Simulation summary

Formula; Space group; Functional; λ_dip (reflectance) [nm]; R_min at the reflectivity dip [%]
Ru₂Ir₃Zn; No. 123; r2SCAN meta-GGA; 570; 67
LaRh₂GaSi; No. 107; r2SCAN meta-GGA; 540; 43